DFT results

With PBE0-D3(BJ), we obtain for gaseous RuO3 an electric dipole moment of 0.00 D, an ε$_{HOMO}$ of -8.79 eV, a theoretical HOMO-LUMO gap (E$_{LUMO}$ − E$_{HOMO}$) of 3.82 eV, a zero-point energy of 22.3 kJ mol⁻¹ and a molar entropy in the standard state at 298 K of 286 J/(mol K). Calculations on Pt(CH$_3$)$_2$* ⟶ Pt(CH$_2$)(CH$_3$)* + H* at the Si-terminated (011) facet of PtSi (lattice constants b < a < c) with RPBE//rev-vdW-DF2 (remark: a pose with a barely broken bond is lower) yield a barrier height from the adsorbed reactant to the transition state of 1.91 eV. Calculations on dissociative attachment (e + As(SH) → SH⁻ + As, gas phase) with CCSD(T)//ωB97X-D3(BJ) (remark: not checked against measurements) yield a 0 K thermochemical threshold energy of 0.09 eV. With DD-r2SCAN, we obtain for an oxygen-site vacancy (V$_\text{O}$) in alpha-Al$_2$O$_3$ (R-3c, No. 167) (N↑ − N↓ equivalent to 1 μB at q = +1 and 0 μB at q = 0) (remark: such values missed their lab check) a full width at half maximum of the emission band at 0 K for electron capture at charge +1 of 0.77 eV and an emission FWHM at 0 K for hole capture in charge state 0 of 0.81 eV. With r2SCAN+rVV10, we obtain for a surface Ni atom (bonded to H, 6 Al and 4 Ni, and to Si of the adsorbate; level with the adsorbate-free surface's top heavy atom; one of 2 alike) beside intact adsorbed SiH3(NMe2) on clean NiAl(110) surface (θ = 1.08 nm⁻²) a bond distance R(Ni–H) of 1.54 Å, a shortest Ni–Al bond of 2.50 Å, a max. Ni-Al bond distance of 2.63 Å, a shortest Ni-Ni bond distance of 2.85 Å, a max. Ni-Ni bond distance of 2.91 Å and a Ni(surface)-Si(adsorbate) bond distance of 2.26 Å. With r2SCAN meta-GGA, we obtain for Cr_Al at the (111) intrinsic stacking fault in Al (Fm-3m, No. 225) a nearest-neighbour distance of Cr at the site closest to the fault plane of 2.789 Å, a shortest interatomic distance to Cr at a site far from the fault of 2.785 Å and a defect relaxation volume away from the fault, in the bulk-like region of -3.2 Å³. Calculations on interstitial H in a non-crystalline In-Ga-Zn mixed oxide (In:Ga:Zn = 2:1:1 by moles of metal) with HSE06 hybrid DFT (remark: a learned potential made the glass; not checked against measurements; only 8 of 32 sites gave a value; in r2SCAN it would probably ionise first at some sites; a larger cell would probably lower r2SCAN's barrier at most sites) yield a σ(E$_m$,min) over sites, metal-bound H → OH, q = -1 of 0.33 eV. Calculations on an O atom (neighbours Ga at 1.96 Å (which has 4 O), Ga at 2.00 Å (4 O), Ga at 2.02 Å (5 O), In at 2.17 Å (5 O); 2.41 Å from the defect) at an O vacancy (charge +2; the missing O was bonded to 1 In, 2 Ga and 1 Zn; nearest metals In at 2.3 Å, Zn at 2.3 Å, Ga at 2.4 Å, Ga at 2.7 Å and Ga at 2.9 Å) in amorphous InGaZnO$_4$ (a-InGaZnO$_4$) with HSE06 on r2SCAN geometries (remark: such values missed their lab check; a learned potential made the glass; includes a lasting rearrangement of the glass) yield a ¹⁷O NMR quadrupolar coupling parameter C_Q of -2.98 MHz and a quadrupole asymmetry parameter η of 0.10.